With r2SCAN+rVV10, we obtain for rhombohedral AlSi2P (R3m, No. 160) a formation energy per atom of -0.32 eV atom⁻¹.
With DFT (r2SCAN), we obtain for HfTa8MoGa2 (Cccm) a formation energy per atom of -0.07 eV atom⁻¹.
Calculations on monoclinic La6Ir2O (P21/c, No. 14) with DFT (r2SCAN) yield a formation energy per atom of -1.13 eV atom⁻¹.
With DFT (r2SCAN), we obtain for Cr5C4N (Amm2) a formation energy per atom of -0.08 eV atom⁻¹.
With DFT (r2SCAN), we obtain for tetragonal Ta3Pd2Se (P4/nmm, No. 129) a formation energy per atom of -0.42 eV atom⁻¹.
With hybrid DFT (HSE06), we obtain for chalcopyrite CuBS2 a formation energy per atom of -0.46 eV atom⁻¹.
Calculations on monoclinic Sc6Si10O29 (C2, No. 5) with DFT (r2SCAN) yield a formation energy per atom of -3.30 eV atom⁻¹.
Calculations on tetragonal Be5Te4S (I-4, No. 82) with r2SCAN+rVV10 yield a formation energy per atom of -0.58 eV atom⁻¹.
Calculations on Cu2V2Te3 (P63/mmc) with DFT (r2SCAN) yield a formation energy per atom of -0.30 eV atom⁻¹.
Calculations on Cs2Sn5Si3B16N16F24 (P1) with hybrid DFT (HSE06) yield a formation energy per atom of -2.10 eV atom⁻¹.
With vdW-DF-cx, we obtain for tetragonal Cu6Pd3Te5 (I4/mmm, No. 139) a formation energy per atom of -0.09 eV atom⁻¹.
Calculations on monoclinic Hf2TiNb3O9N3 (P21, No. 4) with HSEsol yield a formation energy per atom of -2.71 eV atom⁻¹.
With r2SCAN+D4, we obtain for AtI (Cmc21) a formation energy per atom of 0.05 eV atom⁻¹.
Calculations on trigonal Ca2ZnC6 (P-3m1, No. 164) with r2SCAN+rVV10 yield a formation energy per atom of -0.10 eV atom⁻¹.
Calculations on tetragonal AuGaTe2 (I-42d, No. 122) with HSE06+D3 yield a formation energy per atom of -0.23 eV atom⁻¹.
Calculations on monoclinic MnCO3 (P2/c, No. 13) with r2SCAN+U yield a formation energy per atom of -1.82 eV atom⁻¹. When MnCO3 (MgCO3 type, R-3c) is measured, the formation enthalpy is -895 kJ/mol (298 K).
Calculations on rhombohedral Dy6WO12 (R-3, No. 148) with DFT (r2SCAN) yield a formation energy per atom of -3.66 eV atom⁻¹. As measured, Dy6WO12 (phase not stated) has a formation enthalpy of -6543 kJ/mol (298 K).
With vdW-DF3-opt2, we obtain for monoclinic Na2Pt2Ge (C2/c, No. 15) a formation energy per atom of -0.42 eV atom⁻¹.
With DFT (r2SCAN), we obtain for Ba2BiCdO6 (Fm-3m) a formation energy per atom of -1.83 eV atom⁻¹.
Calculations on monoclinic PdGeO4 (P2/m, No. 10) with DFT (r2SCAN) yield a formation energy per atom of -1.09 eV atom⁻¹.
With r2SCAN+rVV10, we obtain for Cd8SbAsP2I4 (C2) a formation energy per atom of -0.30 eV atom⁻¹.
Calculations on trigonal MoRe3B4 (P3m1, No. 156) with DFT (r2SCAN) yield a formation energy per atom of -0.13 eV atom⁻¹.
With DFT (PBEsol), we obtain for cubic CuBe4Si (F-43m, No. 216) a formation energy per atom of 0.09 eV atom⁻¹.
Calculations on rhombohedral Zn3InPSe3 (R3m, No. 160) with r2SCAN+rVV10 yield a formation energy per atom of -0.69 eV atom⁻¹.
Calculations on monoclinic V2O5 (C2/m, No. 12) (without spin polarization) with r2SCAN+D4 yield a formation energy per atom of -2.46 eV atom⁻¹. As measured, V2O5 (Pmmn) has a formation enthalpy of -373 kcal/mol (298 K).
Calculations on ZnTiN2 (I-42d) with DFT (r2SCAN) yield a formation energy per atom of -1.05 eV atom⁻¹.
With r2SCAN+U, we obtain for monoclinic MnFe2O5 (C2/c, No. 15) a formation energy per atom of -1.74 eV atom⁻¹.
With r2SCAN+rVV10, we obtain for rhombohedral MgB2N2 (R-3m, No. 166) a formation energy per atom of -0.75 eV atom⁻¹.
Calculations on cubic PtSi2 (Fm-3m, No. 225) with DFT (r2SCAN) yield a formation energy per atom of -0.43 eV atom⁻¹.
Calculations on monoclinic In2Ga3O7 (P21/m, No. 11) with DFT (r2SCAN) yield a formation energy per atom of -1.86 eV atom⁻¹.
With DFT (r2SCAN), we obtain for triclinic InGaAl5Sb5As2 (P1, No. 1) a formation energy per atom of -0.33 eV atom⁻¹.
Calculations on trigonal Pb4MgSeS4 (P3m1, No. 156) with r2SCAN+rVV10 yield a formation energy per atom of -0.82 eV atom⁻¹.